| compound | symmetry | theory | remark | excess enthalpy over a mechanical mixture of I41/amd Cu2SiO4 and I41/amd Cu2GeO4 [meV per atom] |
|---|---|---|---|---|
| Cu4SiGeO8 | No. 119 | PBE+D3 | doubtful: it includes the strain energy of another functional's geometry | 14.51 |